Calculated properties

near-interface Ga dangling bond backed by three N, SiO$_{2}$ on the polar faces of Al$_{0.25}$Ga$_{0.75}$N, 0.6 Å into the Al0.25Ga0.75N from interface 1, the metal face, (0001), of Al0.25Ga0.75N against SiO2, total charge 0, reaction: among the atoms of Ga-Cl + H2O, a step that breaks Al-Cl and forms Al-O by HISS (remark: one path at one site in one model; a more direct path may be much lower; the reactants have a lower arrangement; not checked against measurements) → barrier for the forward reaction 0.28 eV
P2O5-SiO2 glass with an atomic ratio Si:P of 8:1 (model composition Si$_{32}$P$_{4}$O$_{74}$), reaction P-O + H2S → P-SH + H-O of one molecule with one P-O bond, for one 1.58 Å P–O bond chosen for a low-energy transition state, attacked P bonded to 4 O, leaving O bonded to 1 P and 1 Si with a bond angle of 143° by r²SCAN on r²SCAN+rVV10 geometries (remark: not checked against measurements; the glass is a bond-switching model) → insertion energy of the intact molecule from the gas phase to a site beside the bond in the empty glass -0.13 eV
layered hexagonal (held flat) ZnO with Li on 8.33% of the cation sites and B on 8.33% of the cation sites, stress-free, one quasi-random Zn40Li4B4O48 cell by r²SCAN+rVV10 → unit-cell volume per cation site 21.78 Å3, ratio of lattice constants c/a 1.344
PtCl2(CO)2* scission to PtCl(CO)2* + Cl* on Si-terminated PtSi (011) (axis convention b < a < c) precovered by 17.7 Pt nm⁻², 1.58 nm² cell by rev-vdW-DF2 (remark: this method missed its lab check on clean surfaces' barriers; the surface itself rearranges; an adsorbed state may be short-lived) → barrier height from the adsorbed reactant to the transition state 0.20 eV
the reaction HfH(cyclo[CCHCHCHCH])(NH)Cl* → Hf(cyclo[CCHCHCHCH])(NH)Cl* + H* on Hf/N-terminated HfN(100) by RPBE//rev-vdW-DF2 → barrier height from the adsorbed reactant to the transition state 0.38 eV
amorphous In-Ga-O with In:Ga = 1:2, O atom (bonded to 2 In and 1 Ga at 1.80 to 2.22 Å), defect-free quenched configuration #7 by r2SCAN meta-GGA (remark: such values missed their lab check; a learned potential made the glass) → ¹⁷O quadrupole coupling constant (C_Q) 4.32 MHz, electric-field-gradient (EFG) asymmetry η 0.33
an extra Br atom in amorphous W2N, in one cell, at the highest saddle of the easiest endless path, with nearby atoms W 2.37, W 2.38, W 2.43, N 2.46, N 2.50, W 2.92, W 3.00 Å away, without zero-point energy by RPBE on rescaled r²SCAN geometries (remark: not checked against measurements; the glass itself settled at a saddle, which makes this unsure; an unconverged hop may be higher; for H in metallic glasses such barriers are mostly above the measured ones; a learned potential made the glass) → activation energy for permeation per atom relative to Br$_{2}$ gas 5.64 eV
AlN, complex formed by Ca incorporated on the Al sublattice and O incorporated on the N sublattice, charge +1, spin 1/2, about C1 symmetry, nucleus: Al with 4 N at 1.86 to 1.91 Å, 1.91 Å from the atom with the most spin by DD-PBE0 on HSE06 geometries (remark: the isotropic part lacks core polarization) → ²⁷Al isotropic hyperfine coupling constant -28.0 MHz, b(²⁷Al) = (A$_{∥}$ − A$_{iso}$)/2 0.88 MHz
gas-phase protolysis Ti(N(CH3)2)2Cl2 + HI → Ti(N(CH3)2)Cl2I + HN(CH3)2 by ωB97X-D3(BJ) → reacting Ti-N bond length in reactant 1 1.84 Å, Ti-N Mayer BO (reacting bond, reactant 1) 1.15, Hirshfeld charge q_Ti in reactant 1 0.45 e, bond distance d(H–I) (reactant 2, reacting bond) 1.61 Å, MBO of the reacting H–I bond in reactant 2 0.99
bixbyite In$_{2}$O$_{3}$, complex formed by Sn incorporated on the In sublattice and an O monovacancy, on In bonded to 6 O at 2.19 Å on average, magnetization 0 μB per cell at charge +3 and 1 μB per cell at charge +2 by r2SCAN meta-GGA (remark: one charge is never the lowest (negative U); the pair isn't bound at some charges; the host also self-traps holes; such barriers missed their lab check, and real ones can be far lower) → height of the crossing point above the initial-state minimum in the configuration coordinate diagram, hole capture at q = +2 0.22 eV
Q³ α-cristobalite SiO$_{2}$(101) surface (4.9 SiOH nm⁻²), band of the Si-O stretch of OH bonded to Hf and Si (one mode per cell) at the reacting site after the step O-H* + HfCl4 → O-HfCl3* + HCl, 1.6 nm² per periodic cell by DFT (PBEsol) (remark: such values missed their lab check in r2SCAN+rVV10; the product may have lower forms; less sure, as it couples to atoms that were held) → harmonic frequency ω 807 cm-1
TiAl$_{3}$ (space group I4/mmm), interstitial S diffusion, along the fastest diffusion direction, in the (001) plane by RPBE + harmonic transition-state theory on rescaled r²SCAN geometries and vibrations (remark: not checked against measurements; one saddle of the network is mostly a move of host atoms, with an assumed prefactor; most of the impurity would be trapped at vacancies, so a measured diffusivity would be lower) → log10 of the diffusion coefficient in m²/s at 100 °C -14.8, log10 of the diffusion coefficient in m²/s at 400 °C -11.1, log10 of the diffusion coefficient in m²/s at 800 °C -9.4, effective activation energy of diffusivity, −k$_{B}$ d(ln D)/d(1/T), at 400 °C 0.62 eV, base-10 logarithm of the Arrhenius prefactor for diffusion in m²/s at 400 °C -6.5